Within rev-vdW-DF2, SiCl$_4$ on θ = 0.25 ML O (fcc hollows, 2×2) on Pt(111) (non-dissociative adsorption, θ = 0.94 nm⁻²) (remark: partly dissociated, with a bond stretched by over 18%; at best metastable, as a reacted form is lower in r2SCAN+rVV10; a bond of the surface opens) is found to have a shortest bond from adsorbate Si to surface O of 1.74 Å. adsorbed SiH$_2$Cl$_2$ on a hydroxylated wurtzite ZnO(10$\bar{1}$0) slab with 3.0 terminal OH, 3.0 bridging OH and 3.0 H$_2$O per square nanometre (non-dissociative adsorption, θ = 0.75 nm⁻²) was studied in r²SCAN+rVV10 (remark: at best metastable, as a reacted form is lower in r2SCAN+rVV10), where its shortest bond from adsorbate Si to surface O equals 1.69 Å, its length of the shortest O-H···Cl H-bond, measured from the surface H atom to the acceptor equals 2.22 Å, its maximum change in Si–Cl bond length upon adsorption equals 0.274 Å and its maximum change in Si–H bond length upon adsorption equals -0.008 Å.